Computed values

Q: What does HSE give for the (110) face of Mg₅Pd₄Ni (space group P4/mmm) (8.5 Å thick) (remark: doubtful: it includes the strain energy of another functional's geometry)?
A: The surface energy is 1.18 J/m².